Calculated properties

delta-tungsten mononitride, (101̄1) facet, terminated by N over W / r2SCAN / work function Φ 4.44 eV [measured: WN (phase not stated): work function = 5 eV (capacitor top electrode material)]
tetragonal SnInAu₂Ba (space group No. 129), (0 0 1) facet, terminated by In over 2 Au / r2SCAN / work function Φ 4.03 eV